{"formula": "Ta₂NbS₆", "sg": "P3̄1m", "xc": "MACE-MPA-0 (machine-learned potential)", "remark": "doubtful: it includes the strain energy of another functional's geometry", "formation energy [eV/atom]": -1.01}
{"formula": "Zn4InAlO7", "sg": "P63/mmc", "case": "-0.8% uniaxial strain along [1-100]", "xc": "r²SCAN", "mean transverse strain [%]": 0.268}